Computed values

elementary step Ru(acac)2(CO)2(ads) → Ru(acac)(CO)2(ads) + acac(ads) on CO-precovered Ru(10-15) (5.9 CO/nm²), 1.69 nm² cell, acac: acetylacetonate; harmonic transition-state theory on optB88-vdW//rev-vdW-DF2 (remark: the same calculation in rev-vdW-DF2 missed its lab check on clean surfaces' barriers; any barrier to entering the layer is left out; DFT didn't follow the whole path; may be too fast, as any rise to the separated fragments isn't counted); log10 of the probability of reaction per impinging gas molecule at 300 °C, provided the layer does not block it: 0.0
reaction MoO2(acac)2* → MoO2(acac)* + acac* on Mo(321) precovered with 9.0 NH per nm², 1.67 nm² cell, acac: acetylacetonate; harmonic transition-state theory on r2SCAN+rVV10//rev-vdW-DF2 (remark: the same calculation in rev-vdW-DF2 missed its lab check on clean surfaces' barriers; the barrier may be far too high, as the path may not begin at the reactant's lowest pose; the surface itself rearranges; the layer rearranges into a higher form than its reference, and a lower one may exist; the search may have missed a lower arrangement of the layer; any barrier to entering the layer is left out; only an estimate, as no saddle converged; may be too fast, as any rise to the separated fragments isn't counted); log10 of the probability of reaction per impinging gas molecule at 300 °C, provided the layer does not block it: 0.0
Rh(acac)(CO)2(ads) → Rh(acac)(CO)(ads) + CO(ads) on Rh(211) at a precoverage of 7.9 O nm⁻², 1.78 nm² cell, acac: acetylacetonate; harmonic transition-state theory on r2SCAN+rVV10//rev-vdW-DF2 (remark: the same calculation in rev-vdW-DF2 missed its lab check on clean surfaces' barriers; the slab's lower magnetic state isn't used; may be too fast, as any rise to the separated fragments isn't counted); log10 of the probability of reaction per impinging gas molecule at 300 °C, provided the layer does not block it: 0.0